DFT results

Compound & Space group & Case & Theory & Result \\
\hline
ordered ZnTe$_{0.75}$Se$_{0.25}$ & Pm-3m, no. 221 & - & SevenNet-0 (machine-learned potential) & energy of formation -0.24 eV/atom \\
Pb$_3$ZrTi$_2$O$_9$ & P4mm, no. 99 & under biaxial strain of -0.75% in the (001) plane & PBE & calculated band gap 1.86 eV \\
ScZrTaV & Pmm2, no. 25 & under biaxial strain of +2.25% in the (001) plane & PBEsol & lattice constant a 3.435 Å; lattice constant b 4.571 Å; lattice constant c 4.812 Å; density 8.090 g/cm³; mean distance to the nearest neighbour 2.869 Å; shortest distance from V to its first shell of neighbours 2.858 Å \\
Cu$_3$In & P-3m1, no. 164 & under 2 GPa pressure & LDA & lattice constant a 2.769 Å; lattice constant c 8.111 Å; density 9.415 g/cm³; mean distance to the nearest neighbour 2.513 Å \\